FeCo2B (space group No. 62) by WC (remark: doubtful: it includes the strain energy of another functional's geometry) => formation energy per atom -0.23 eV per atom
YMgAl (space group No. 189) by PET-OMat-S (machine-learned potential) => formation energy per atom -0.19 eV per atom
NaLiBi2O6 (space group R3) by PBE => formation energy per atom -1.16 eV per atom
RbNaGeF6 (space group No. 156) by WC (remark: doubtful: it includes the strain energy of another functional's geometry) => formation energy per atom -2.70 eV per atom